Simulation summary

Within DFT-r2SCAN, AlPtYGe in Cmcm, #63 is found to have a cell parameter a of 4.040 Å, a unit-cell parameter b of 18.16 Å, a unit-cell edge length c of 4.219 Å, a D_calc of 8.234 g cm⁻³, an average nearest-neighbour interatomic distance of 2.631 Å and a distance from germanium to the closest atom in its first coordination shell of 2.436 Å.